r2SCAN run on hexagonal Ti2BiN (space group P63/mmc) finished: reflection dip wavelength λ_dip = 520 nm, reflectivity at the dip = 50 %
r2SCAN run on rhombohedral CaAu4InGa2 (space group R-3m) finished: reflection dip wavelength λ_dip = 480 nm, reflectivity at the dip = 70 %
r2SCAN run on rhombohedral Ba4Au3 (space group R-3m) finished: reflection dip wavelength λ_dip = 550 nm, reflectivity at the dip = 35 %
r2SCAN run on fcc Sn finished: reflection dip wavelength λ_dip = 690 nm, reflectivity at the dip = 74 %
r2SCAN run on ZrRuIn5 (space group P4/mmm) finished: reflection dip wavelength λ_dip = 640 nm, reflectivity at the dip = 46 %
r2SCAN run on tetragonal Sr2Ir2InSi (space group P4mm) finished: reflection dip wavelength λ_dip = 410 nm, reflectivity at the dip = 37 %
r2SCAN run on orthorhombic HfTiW (space group Imma) finished: reflection dip wavelength λ_dip = 660 nm, reflectivity at the dip = 53 %
r2SCAN run on Ba2AgIn3Ge4 (space group P-4m2) finished: reflection dip wavelength λ_dip = 680 nm, reflectivity at the dip = 52 %
r2SCAN run on rhombohedral Y4Ag2GaAl (space group R-3m) finished: reflection dip wavelength λ_dip = 390 nm, reflectivity at the dip = 42 %
r2SCAN run on orthorhombic BaY4S6 (space group Cmcm) finished: reflection dip wavelength λ_dip = 520 nm, reflectivity at the dip = 11 %
r2SCAN run on Mg5AgGa4 (space group P4/mmm) finished: reflection dip wavelength λ_dip = 500 nm, reflectivity at the dip = 64 %
r2SCAN run on hexagonal CaGaSi (space group P-6m2) finished: reflection dip wavelength λ_dip = 650 nm, reflectivity at the dip = 27 %
r2SCAN run on tetragonal Mg4RhCu (space group P4/mmm) finished: reflection dip wavelength λ_dip = 610 nm, reflectivity at the dip = 61 %
r2SCAN run on YWN2 (space group Pnma) finished: reflection dip wavelength λ_dip = 540 nm, reflectivity at the dip = 33 %
r2SCAN run on rhombohedral BaPdAu2 (space group R-3m) finished: reflection dip wavelength λ_dip = 720 nm, reflectivity at the dip = 44 %
r2SCAN+rVV10 run on Sr2ZnSnN (space group P21/m) finished: reflection dip wavelength λ_dip = 460 nm, reflectivity at the dip = 34 %
r2SCAN+rVV10 run on La4SI5 (space group C2/m) finished: reflection dip wavelength λ_dip = 430 nm, reflectivity at the dip = 13 %
r2SCAN run on tetragonal TlCu6S4 (space group I4/mmm) finished: reflection dip wavelength λ_dip = 450 nm, reflectivity at the dip = 26 %
r2SCAN run on Y2TiIr4Ga3 (space group P-4m2) finished: reflection dip wavelength λ_dip = 630 nm, reflectivity at the dip = 48 %
r2SCAN run on hexagonal Ru3Pt (space group P-6m2) finished: reflection dip wavelength λ_dip = 490 nm, reflectivity at the dip = 68 %
r2SCAN run on tetragonal LaRu2Sn2B (space group P4/mmm) finished: reflection dip wavelength λ_dip = 530 nm, reflectivity at the dip = 39 %
r2SCAN run on monoclinic Ca8Rh2Sn (space group C2/m) finished: reflection dip wavelength λ_dip = 460 nm, reflectivity at the dip = 42 %
r2SCAN run on tetragonal Sr2MgAg3Al4 (space group P-4m2) finished: reflection dip wavelength λ_dip = 460 nm, reflectivity at the dip = 43 %
r2SCAN run on tetragonal BaLaRh2N2 (space group P-4m2) finished: reflection dip wavelength λ_dip = 610 nm, reflectivity at the dip = 38 %
r2SCAN run on rhombohedral LaMgZn17 (space group R3m) finished: reflection dip wavelength λ_dip = 720 nm, reflectivity at the dip = 71 %
r2SCAN run on tetragonal VMoRu2 (space group P4/mmm) finished: reflection dip wavelength λ_dip = 520 nm, reflectivity at the dip = 63 %
r2SCAN run on tetragonal Ca2Pd3ZnSn4 (space group P-4m2) finished: reflection dip wavelength λ_dip = 460 nm, reflectivity at the dip = 36 %
r2SCAN run on tetragonal LaAuZnAl2 (space group I-4m2) finished: reflection dip wavelength λ_dip = 670 nm, reflectivity at the dip = 48 %
r2SCAN run on tetragonal Ta2Nb5Au (space group I4/mmm) finished: reflection dip wavelength λ_dip = 420 nm, reflectivity at the dip = 53 %
r2SCAN run on tetragonal MgNi2Si2 (space group I4/mmm) finished: reflection dip wavelength λ_dip = 400 nm, reflectivity at the dip = 34 %
r2SCAN run on orthorhombic Zr4Ru3Zn (space group Pmmm) finished: reflection dip wavelength λ_dip = 430 nm, reflectivity at the dip = 48 %
r2SCAN run on V6WMo2 (space group Fmmm) finished: reflection dip wavelength λ_dip = 410 nm, reflectivity at the dip = 53 %